Computed values

| Crystal | Space group | System | Theory | E(ε) − E(0) [meV atom⁻¹] | Uniaxial normal stress (compression negative) [GPa] |
|---|---|---|---|---|---|
| SnSi5 | I-4m2 | -1.5% uniaxial strain along [001] | PET-OMAD-S (machine-learned potential) | 1.170 | -1.090 |